When Si₂H₆ adsorbed on amine-functionalized monoclinic HfO₂(001) with bridging NH₂ and bridging OH at 3.8 and 3.8 per nm², respectively (molecular adsorbate, areal density 0.95 nm⁻²) is calculated with r2SCAN+rVV10 (remark: the surface is metastable, as it has a lower form), the shortest bond length between an H atom of the adsorbate and an Hf atom of the surface is 2.53 Å, the largest Δd(Si-H) on adsorption is 0.007 Å and the largest change in Si-Si bond length on adsorption is 0.005 Å.